First-principles data

Q: What does PBEsol on HSE06 geometries give for a N–N defect pair (N_O–N_O) in rocksalt MgO (charge +2, S = 1, approximately D2h symmetry)?
A: The spin population summed over all Mg atoms is 0.22 electrons, the spin population summed over all N atoms is 1.62 electrons and the spin population summed over all O atoms is 0.17 electrons.